Calculated properties

compound	symmetry	system	functional	remark	result
h-boron nitride	-	magnesium–carbon complex (Mg(B)–C(N))	PBE0	C_N–Mg_B(-1) has rearranged away from the named sites; C_N–Mg_B(-2) has rearranged away from the named sites	transition level above valence band (-1/-2) 3.04 eV
AlN (aluminium nitride)	-	silicon–beryllium complex (Si(Al)–Be(Al))	HSE06	at or just beyond a band edge in HSE06	transition level above valence band (0/-2) 5.96 eV; transition level below conduction band (0/-2) -0.36 eV
GaP (gallium(III) phosphide)	-	oxygen–oxygen complex (O(P)–O(P))	r2SCAN	the host may rearrange around O_P–O_P(0)	transition level above valence band (+2/0) 0.34 eV; transition level above valence band (0/-2) 1.79 eV
GeO (germanium(II) oxide)	Pca2_1	substitutional nitrogen impurity at the oxygen site (N(O))	HSE06	further charges may be stable	transition level above valence band (0/-1) 0.38 eV; transition level below conduction band (0/-1) 2.34 eV
Ag2HgSiS4	I-42m	sulfur antisite on the mercury site (S(Hg))	r2SCAN with HSE06 band edges	further charges may be stable	transition level above valence band (0/-2) 1.17 eV; transition level below conduction band (0/-2) 0.36 eV
stannite CuZn2InS4	-	substitutional magnesium impurity at the copper site (Mg(Cu))	r2SCAN with HSE06 band edges	-	transition level above valence band (+1/0) 2.02 eV; transition level below conduction band (+1/0) 0.03 eV
MgInAlTe4	I-4	indium vacancy (V(In))	HSE06	further charges may be stable	transition level above valence band (+1/0) 1.04 eV; transition level below conduction band (+1/0) 1.14 eV; transition level above valence band (0/-1) 1.09 eV; transition level below conduction band (0/-1) 1.10 eV; transition level above valence band (-1/-2) 1.60 eV; transition level below conduction band (-1/-2) 0.58 eV
AuGeAs	C2	substitutional tin impurity at the arsenic site (Sn(As))	r2SCAN with HSE06 band edges	-	transition level above valence band (0/-1) 0.00 eV; transition level below conduction band (0/-1) 0.45 eV
KCuS	Pnma	native sulfur interstitial (S(i))	HSE06	further charges may be stable	transition level above valence band (0/-1) 1.41 eV; transition level below conduction band (0/-1) 1.53 eV; transition level above valence band (-1/-2) 2.51 eV; transition level below conduction band (-1/-2) 0.43 eV
ZnInAlO4	Cmcm	substitutional fluorine impurity at the oxygen site (F(O)), site 8f at 0 0.24 0.52	HSE06	-	transition level above valence band (+1/0) 3.30 eV; transition level below conduction band (+1/0) 0.03 eV
SrMgSi	Pnma	substitutional thulium impurity at the strontium site (Tm(Sr))	r2SCAN with HSE06 band edges	4f levels left out	transition level above valence band (+1/0) 0.35 eV; transition level below conduction band (+1/0) 0.01 eV
MgZnSe2	Pna2_1	substitutional lithium impurity at the zinc site (Li(Zn))	DD-RSH-CAM	further charges may be stable	transition level above valence band (+1/-1) 0.61 eV; transition level below conduction band (+1/-1) 3.31 eV
Na5Nd4Si4O16F	I-4	interstitial H	HSE06	4f levels left out	transition level above valence band (+1/-1) 4.25 eV; transition level below conduction band (+1/-1) 2.08 eV
Ag2Zn3F8	C2/m	zinc vacancy (V(Zn)), site 2a at 0 0 0	HSE06	further charges may be stable	transition level above valence band (-1/-2) 1.62 eV; transition level below conduction band (-1/-2) 1.98 eV
C9H6CrO3	P21/m	Cl on O's site, site 4f at 0.43 0.06 0.28	r2SCAN+rVV10 with HSE06 band edges	-	transition level above valence band (+1/0) 1.62 eV; transition level below conduction band (+1/0) 2.55 eV; transition level above valence band (0/-1) 3.42 eV; transition level below conduction band (0/-1) 0.75 eV
Hf3ZrO8	I-42m	substitutional niobium impurity at the hafnium site (Nb(Hf)), site 2a at 0 0 0	HSE06	-	transition level above valence band (+1/0) 3.89 eV; transition level below conduction band (+1/0) 2.28 eV; transition level above valence band (0/-1) 4.43 eV; transition level below conduction band (0/-1) 1.75 eV
β-tellurium(VI) oxide	-	interstitial copper atom (Cu(i))	HSE06	further charges may be stable	transition level above valence band (+3/+2) 0.61 eV; transition level below conduction band (+3/+2) 2.32 eV; transition level above valence band (+2/+1) 2.59 eV; transition level below conduction band (+2/+1) 0.34 eV
Li4P2S6 (lithium hexathiohypodiphosphate)	P-3m1	substitutional selenium impurity at the sulfur site (Se(S)), site 6i at 0.23 0.77 0.24	r2SCAN with HSE06 band edges	further charges may be stable	transition level above valence band (+1/0) 0.30 eV; transition level below conduction band (+1/0) 3.42 eV
alpha-zinc diphosphide	-	interstitial hydrogen atom (H(i))	r2SCAN with HSE06 band edges	-	transition level above valence band (+1/-1) 1.49 eV; transition level below conduction band (+1/-1) 0.66 eV
Sr2CoTaO6	Fm-3m	substitutional nitrogen impurity at the oxygen site (N(O))	HSE06	-	transition level above valence band (+1/0) 1.54 eV; transition level below conduction band (+1/0) 2.44 eV; transition level above valence band (0/-1) 1.84 eV; transition level below conduction band (0/-1) 2.14 eV
post-aragonite barium carbonate	-	substitutional fluorine impurity at the oxygen site (F(O)), site 4e at 0.25 0.55 0.63	DD-RSH-CAM	further charges may be stable	transition level above valence band (+1/-1) 5.28 eV; transition level below conduction band (+1/-1) 3.51 eV
YCuTe2	P3m1	substitutional iodine impurity at the tellurium site (I(Te)), site 1b at 1/3 2/3 0.75	r2SCAN+rVV10 with HSE06 band edges	-	transition level above valence band (+1/0) 1.10 eV; transition level below conduction band (+1/0) 0.03 eV
orthorhombic Sr2Si	Pnma	Si vacancy	r2SCAN with HSE06 band edges	further charges may be stable	transition level above valence band (+2/+1) 0.61 eV; transition level below conduction band (+2/+1) 0.21 eV
HgZnS2	Cm	La on Hg's site, site 2a at 0.24 0 0.73	HSE06	-	transition level above valence band (+1/0) 1.52 eV; transition level below conduction band (+1/0) 0.00 eV
InSiTe3	C2/m	interstitial hydrogen atom (H(i))	DD-RSH-CAM	-	transition level above valence band (+1/-1) 1.03 eV; transition level below conduction band (+1/-1) 0.18 eV
Bi3InSn2Se8	C2/m	Sn on Bi's site, site 2a at 0 0 0	HSE06	further charges may be stable	transition level above valence band (+1/-1) 0.28 eV; transition level below conduction band (+1/-1) 0.37 eV
MgO (magnesia)	-	interstitial hydrogen atom (H(i))	r2SCAN with HSE06 band edges	-	transition level above valence band (+1/-1) 4.83 eV; transition level below conduction band (+1/-1) 1.71 eV
burpalite (Na2CaZrSi2O7F2)	-	substitutional sulfur impurity at the fluorine site (S(F)), site 4e at 0.37 0.13 0.99	r2SCAN with HSE06 band edges	further charges may be stable	transition level above valence band (+3/+1) 1.53 eV; transition level below conduction band (+3/+1) 5.21 eV; transition level above valence band (+1/0) 2.23 eV; transition level below conduction band (+1/0) 4.50 eV; transition level above valence band (0/-1) 3.01 eV; transition level below conduction band (0/-1) 3.73 eV
Ag2SiO3 (silver metasilicate)	P2_12_12_1	substitutional fluorine impurity at the oxygen site (F(O)), site 4a at 0.1 0.94 0.96	HSE06	further charges may be stable	transition level above valence band (+1/0) 1.93 eV; transition level below conduction band (+1/0) 0.09 eV
CdZnSe2	I-42d	Li on Zn's site	HSE06	further charges may be stable	transition level above valence band (+1/-1) 0.10 eV; transition level below conduction band (+1/-1) 1.80 eV
Na3SbO3	I-43m	antimony vacancy (V(Sb))	r2SCAN with HSE06 band edges	further charges may be stable	transition level above valence band (-2/-3) 3.32 eV; transition level below conduction band (-2/-3) 0.76 eV
Sm(SeO3)Cl	Pnma	substitutional carbon impurity at the oxygen site (C(O)), site 4c at 0.25 0.25 0.81	HSE06	4f levels left out	transition level above valence band (+3/+2) 0.82 eV; transition level below conduction band (+3/+2) 5.22 eV; transition level above valence band (+2/+1) 1.96 eV; transition level below conduction band (+2/+1) 4.09 eV; transition level above valence band (+1/0) 3.10 eV; transition level below conduction band (+1/0) 2.94 eV